Computed values

As₂CdLa₂O₂Zn [P-4m2, tetragonal], neutral vacant Zn site, 32-atom supercell, referenced to the pure elements by r2SCAN+D3(BJ)-ATM (remark: doubtful: it includes the strain energy of another functional's geometry) → defect formation enthalpy ΔH_f 1.4 eV